Computed values

1. Zr2Ni2GaBi (I-42d): r²SCAN mass-specific isochoric heat capacity at 298 K 0.244 kJ/(kg K)
2. Cu3TaTe3S (R3m), for T = 600 K: r2SCAN+rVV10 cutoff frequency for 50% of the phonon heat transport 34 1/cm, cutoff frequency for 90% of the phonon heat transport 56 1/cm
3. Cs2HgF4 (I4/mmm): r²SCAN root-mean-square displacement of cesium along the c axis at 298 K 0.132 Å, u_rms of Cs perpendicular to c at 298 K 0.168 Å, root-mean-square displacement of mercury along the c axis at 298 K 0.126 Å, u_rms of Hg perpendicular to c at 298 K 0.108 Å, root-mean-square displacement of fluorine along the c axis at 298 K 0.179 Å, u_rms of F perpendicular to c at 298 K 0.202 Å
4. PbSe2 (I4/mcm): r2SCAN with spin–orbit coupling (remark: The undoped crystal's own electrons and holes change the coefficient by 10 μV/K or more up to 10²⁰ per cm³ at 300 K, up to 10²⁰ at 600 K and up to 10²⁰ at 900 K, and the second set's often at heavier doping and lower temperature too. Those values, of which some even have their sign reversed, hang on the overlap, and on giving electrons and holes the same relaxation time. r2SCAN can close a real gap. HSE06 gives these bands no gap) intrinsic electrical conductivity in the a direction divided by the relaxation time at 300 K 8.0 ×10¹⁸ per Ω m s, intrinsic electrical conductivity in the a direction divided by the relaxation time at 600 K 12 ×10¹⁸ per Ω m s, intrinsic electrical conductivity in the a direction divided by the relaxation time at 900 K 18 ×10¹⁸ per Ω m s, relaxation-time-normalized electrical conductivity of the undoped crystal parallel to the c axis at 300 K 7.5 ×10¹⁸ per Ω m s, relaxation-time-normalized electrical conductivity of the undoped crystal parallel to the c axis at 600 K 9.3 ×10¹⁸ per Ω m s, relaxation-time-normalized electrical conductivity of the undoped crystal parallel to the c axis at 900 K 12 ×10¹⁸ per Ω m s
5. Hf2MoO6 (P-1): r2SCAN+U convex hull distance ΔE_hull 76 meV per atom, density 9.06 g cm⁻³, E_form (SOC) -3.204 eV/atom
6. CuBeGaSe3 (Cm): HSE06 with spin–orbit coupling largest principal value of the undoped σ/τ tensor at 900 K 0.00019 ×10¹⁸ per Ω m s, undoped σ/τ along the second-best conducting axis at 900 K 8.9e-05 ×10¹⁸ per Ω m s, smallest eigenvalue of the σ/τ tensor at zero doping and 900 K 5.3e-05 ×10¹⁸ per Ω m s
7. YSi3N5 (P2_12_12_1): r²SCAN frequency of the highest polar LO mode 1247 1/cm
8. Cs2CoSiO4 (Cmc2_1): r2SCAN+U NN Si–O separation 1.63 Å, NN Co–O separation 1.93 Å, NN Cs–O separation 2.99 Å
9. CdInPS (R3m), for T = 600 K: r2SCAN+rVV10 lattice thermal conductivity (kL) 6.9 W/(m·K), lattice contribution to thermal conductivity in the isotopically pure limit 6.9 W/(m·K), lattice thermal conductivity κL for 100 nm grains 3.8 W/(m·K), lattice thermal diffusivity 4.3 mm²/s, isochoric heat capacity Cv 1.60 MJ/(m³ K), anharmonic linewidth/frequency (heat-capacity-weighted, %) 1.8
10. CuScS2 (P2/m): r²SCAN Frohlich constant for electrons 0.700, binding energy of the electron polaron 28 meV, electron polaron effective mass 0.56 m_e, hole–LO-phonon Fröhlich coupling αh 0.736, hole polaron stabilization energy 29 meV, hole polaron effective mass 0.61 m_e
11. 6H-A phase of Ba3NiSb2O9, for T = 600 K: r2SCAN+U cutoff frequency for 50% of the phonon heat transport 61 1/cm, cutoff frequency for 90% of the phonon heat transport 339 1/cm
12. CaSO4·2H2O (C2/c): r2SCAN+rVV10 (remark: has imaginary modes; without LO-TO splitting) ω_max(Γ) 3679 1/cm
13. CaFeOSe (Pnma): r²SCAN one-dimensional rms displacement of Ca atoms at 298 K 0.098 Å, one-dimensional rms displacement of Fe atoms at 298 K 0.105 Å, one-dimensional rms displacement of O atoms at 298 K 0.096 Å, one-dimensional rms displacement of Se atoms at 298 K 0.097 Å
14. Pr3Si2O7Cl3 (P21), at 600 K: r²SCAN lattice thermal conductivity along the a axis 1.1 W/(m·K), LTC along the b-axis 0.82 W/(m·K), κ_lat (c axis) 1.0 W/(m·K)
15. CaZnPF (P4/nmm), for T = 300 K: r²SCAN cubic anharmonicity of the forces at classical thermal amplitudes as a percentage of the harmonic term 21, % of heat-carrying phonon scattering from 4ph processes 9, percent of lattice heat conduction due to interband phonon tunneling 5
16. Ba3Sn2 (P4_32_12), for T = 300 K: r²SCAN lattice thermal conductivity (kL) 0.71 W/(m·K), lattice contribution to thermal conductivity in the isotopically pure limit 0.72 W/(m·K), lattice thermal conductivity κL for 100 nm grains 0.58 W/(m·K), lattice thermal diffusivity 0.70 mm²/s, isochoric heat capacity Cv 1.02 MJ/(m³ K), anharmonic linewidth/frequency (heat-capacity-weighted, %) 2.2
17. BaLaF5 (P4/mmm): r²SCAN frequency of the highest polar LO mode 425 1/cm
18. GaIrS (Pmn2_1): r²SCAN largest longitudinal piezoelectric stress constant 0.43 C/m², effective d33 along the optimum direction 1.4 pC/N, largest piezoelectric shear constant d 2.5 pC/N, abs(dh) 1.9 pC/N, largest longitudinal piezoelectric voltage constant 6.7 mV m/N, (k_t²)_max 0.3 %
19. SrCaAuBi (F-43m): HSE high-frequency dielectric constant ε∞ 28.7, optical refractive index 5.36, birefringence δ 0.000, electronic zero-frequency reflectivity R(0) 0.470, electronic polarizability 24.8 Å³ per formula unit
20. Sr2Ir(OH)8 (P2_1/c): r²SCAN average self-force constant of Sr 114 N/m, average self-force constant of Ir 702 N/m, average self-force constant of O 366 N/m, average self-force constant of H 259 N/m
21. half-Heusler ScNiBi, valence-band holes: HSE06 with spin–orbit coupling Seebeck coefficient α for a doping density of 1e+18/cm³ at 900 K -12 μV/K, Seebeck coefficient α for a doping density of 1e+19/cm³ at 900 K 10 μV/K, Seebeck coefficient α for a doping density of 1e+20/cm³ at 900 K 132 μV/K, Seebeck coefficient α for a doping density of 1e+21/cm³ at 900 K 69 μV/K
22. SrZn2WN4 (I-42m), for T = 300 K: r²SCAN cutoff frequency for 50% of the phonon heat transport 59 1/cm, cutoff frequency for 90% of the phonon heat transport 144 1/cm
23. SC16 GaAs: r²SCAN specific heat c at T = 300 K 0.326 kJ/(kg K)
24. WOCl4 (I4), valence-band holes: HSE06 with spin–orbit coupling (remark: The holes are so heavy that they may hop rather than move in bands, which the calculation assumes) Seebeck coefficient α for a doping density of 1e+18/cm³ at 300 K 803 μV/K, Seebeck coefficient α for a doping density of 1e+19/cm³ at 300 K 604 μV/K, Seebeck coefficient α for a doping density of 1e+20/cm³ at 300 K 406 μV/K, Seebeck coefficient α for a doping density of 1e+21/cm³ at 300 K 206 μV/K
25. PbTm2S4 (Pnma): r²SCAN mass-specific isochoric heat capacity at 298 K 0.243 kJ/(kg K)
26. dittmarite-type KMgPO4·H2O: r²SCAN position of the strongest Raman peak 109 1/cm, strongest Raman peak area as % of total spectral area 29, Raman scattering efficiency of the most intense mode 130 ×10⁻⁹ per cm per sr, Raman efficiency (total) 430 ×10⁻⁹ per cm per sr, average electronic dielectric constant 2.43
27. nevskite (BiSe), for T = 300 K: r2SCAN+rVV10 median mean free path of heat-carrying phonons 18 nm, median vg of heat-carrying phonons 1.2 km s⁻¹, median relaxation time of heat-carrying phonons 15 ps
28. ScHfTaO6 (P4_2nm): r²SCAN n (E ⊥ c) 2.120, n (E ∥ c) 2.239
29. Be2PN3 (Cmc2_1), for T = 300 K: r²SCAN median mean free path of heat-carrying phonons 130 nm, median vg of heat-carrying phonons 7.0 km s⁻¹, median relaxation time of heat-carrying phonons 17 ps
30. BaSrLaWO6 (P-1): r2SCAN+U one-dimensional rms displacement of Ba atoms at 0 K 0.038 Å, one-dimensional rms displacement of Sr atoms at 0 K 0.047 Å, one-dimensional rms displacement of La atoms at 0 K 0.033 Å, one-dimensional rms displacement of W atoms at 0 K 0.027 Å, one-dimensional rms displacement of O atoms at 0 K 0.064 Å
31. Li2CdSnS4 (Pmn21): r²SCAN calculated Eg 2.47 eV [observed: optical gap 3.26 eV (diffuse-reflectance spectroscopy)]
32. olivine-type Ca2GeS4: r2SCAN+rVV10 root mean square displacement (RMSD) of Ca along the crystallographic a axis at 298 K 0.125 Å, rms displacement of Ca along the b axis at 298 K 0.114 Å, root-mean-square displacement of calcium along the c axis at 298 K 0.112 Å, root mean square displacement (RMSD) of Ge along the crystallographic a axis at 298 K 0.105 Å, rms displacement of Ge along the b axis at 298 K 0.103 Å, root-mean-square displacement of germanium along the c axis at 298 K 0.086 Å